DFT results

compound  case  functional  remark  result
a free-standing (112) film of 8 cation layers cut from tetragonal (P42/nmc) Hf0.5Zr0.5O2  indexed on a 3.6 × 3.6 × 5.2 Å cell, Hf and Zr in alternate planes, with 3 × (O replaced by NH) on each face per 37 Å² cell  r²SCAN+rVV10  not checked against measurements  mean bond distance from surface NH to its 3 neighbouring cations 2.27 Å; mean Bader charge qB of surface NH species shared by 3 metal centres -1.23 e; mean bond distance from surface NH2 to its 2 neighbouring cations 2.38 Å; mean Bader charge qB of surface NH2 species shared by 2 metal centres -0.67 e; avg. bond length of surface O (CN = 3) 2.13 Å; ⟨q_Bader⟩ of surface O_3c -1.33 e
8-cation-layer α-Al2O3(0001) slab (corundum, R-3c) in vacuum  orientation given for a 4.8 × 4.8 × 13.0 Å bulk cell, each surface with 1 NH in place of 1 O per 20 Å²  r²SCAN+rVV10  not checked against measurements  mean bond distance from surface NH to its 3 neighbouring cations 1.85 Å; mean Bader charge qB of surface NH species shared by 3 metal centres -1.57 e; avg. bond length of surface O (CN = 3) 1.78 Å; ⟨q_Bader⟩ of surface O_3c -1.66 e